DFT results

Within r²SCAN+rVV10, the reaction Si3H8(g) → SiH(SiH3)2* + H* (dissociative adsorption; SiH(SiH3)2 goes to the Si adatom and H to the Si rest atom) at an adatom and the nearest rest atom (bare Si and bare Si) on clean Si(111)-2×2 with adatoms (1.54 nm² cell) is found to have a length of the new Si-Si bond in the product of 2.35 Å and a product bond length r(H–Si) for the newly formed bond of 1.49 angstrom.